Q: What does PET-OMat-S (machine-learned potential) give for In5N3As2 (R3m)?
A: The C44 is 26.38 GPa, the ν (Hill average) is 0.340, the Vickers hardness HV from an empirical formula is 3.975 GPa, the polycrystalline longitudinal sound velocity is 4.213 km/s, the speed of sound (shear waves, polycrystal) is 2.075 km/s and the Debye temperature from elastic constants is 252.2 K.

Q: What does r2SCAN give for PtPdSi2 (P2_1/m) (under biaxial strain of -2% in the (100) plane)?
A: The DOS within ~0.2 eV of EF is 0.238 states/eV per atom, the energy relative to the unstrained structure is 11.54 meV per atom and the half-trace of the in-plane stress tensor (compression negative) is -5.977 GPa.

Task: estimate the HSE06 result for Sr2MgH6 (P-3m1) (uniaxial [11-20] strain of +2%).
Answer: cell volume per atom 12.2 Å^3/atom

Task: estimate the r2SCAN result for ScGaNb2O8 (P-1).
Answer: cell volume per atom 11.2 Å^3/atom

Q: What does MACE-MPA-0 (machine-learned potential) give for Zn2HgS2Te (Imm2)?
A: The cell volume per atom is 24.9 Å^3/atom.

Q: What does r2SCAN give for InGa6As7 (R3m)?
A: The cell volume per atom is 23.6 Å^3/atom.

Task: estimate the PET-OMat-S (machine-learned potential) result for Zr4MoIr3 (I4/mmm).
Answer: formation energy per atom -0.72 eV per atom

Q: What does PBEsol give for ordered Ta1.5Nb1.5W (Imm2) (under an applied pressure of 4 GPa)?
A: The cell volume per atom is 16.7 Å^3/atom.

Q: What does r2SCAN give for Mg2Hg2ZnTe5 (I-4m2) (+1% biaxial strain in the (001) plane)?
A: The hole eff. mass (directional harmonic avg.) is 0.248 m0, the energy relative to the unstrained structure is 0.825 meV per atom and the half-trace of the in-plane stress tensor (compression negative) is 0.417 GPa.

Q: What does r2SCAN+D3(BJ) give for C6H7NO3 (P21/m) (at 6 GPa)?
A: The lowest zone-center optical phonon frequency (negative if imaginary) is -111.2 cm⁻¹.

Task: estimate the PBEsol+DMFT result for PtCo3B2 (Fmm2).
Answer: maximum dynamically screened moment of a d shell in the paramagnetic state 0.566 Bohr magnetons, largest instantaneous d-shell magnetic moment 1.532 Bohr magnetons and m*/m_band 1.927

Q: What does PBEsol give for Ta8Hg (I4/mmm) (using the Ta8Zn cell parameters)?
A: The DOS within ~0.2 eV of EF is 0.803 states/eV per atom.

Q: What does r2SCAN+D3(BJ)-ATM give for C10H8I2N2Pt (C2/c)?
A: The hole eff. mass (directional harmonic avg.) is 3.172 m0.

Q: What does r2SCAN give for La4Au3Pb (Pmm2) (using the La4Au3Ge cell parameters)?
A: The mean nearest-neighbor separation is 3.078 angstrom and the ⟨dNN⟩ (Pb site, 9-fold coordination) is 3.224 angstrom.

Task: estimate the LDA result for Sr4SbAsBr2 (I-4m2).
Answer: calculated direct band gap 1.095 eV

Task: estimate the PBEsol+DMFT result for KCaNb2O6 (Cmmm) (+3% [010]/[001] shear strain).
Answer: maximum dynamically screened moment of a d shell in the paramagnetic state 0.119 Bohr magnetons, largest instantaneous d-shell magnetic moment 1.421 Bohr magnetons and m*/m_band 1.133